Simulation summary

With sX-LDA, we obtain for Ca3GeSe4 (P4/mmm) (fixed Ca3SnSe4 cell) a theoretical E_gap of 1.33 eV.

Calculations on Ga9SnBi2 (P4/mmm) with PET-OMat-S (machine-learned potential) (remark: doubtful: it relaxed to a cell whose proportions differ from the given one's by over 8%) yield a G_Hill of 3.41 GPa, a Young's modulus (Voigt–Reuss–Hill average) of 9.96 GPa, a C11 of 42.24 GPa, a C12 of 40.13 GPa, a C13 of 42.96 GPa and a C33 of 50.22 GPa.